Simulation summary

We ran r2SCAN+rVV10 on an SnS-type monolayer of SiSe (uniform polarization reversal at fixed lattice) (remark: not checked against measurements; the gap closes away from the polar form, so it's sensitive to the k-mesh) and found that its energy barrier for polarization reversal is 732.40 meV per 4-atom cell.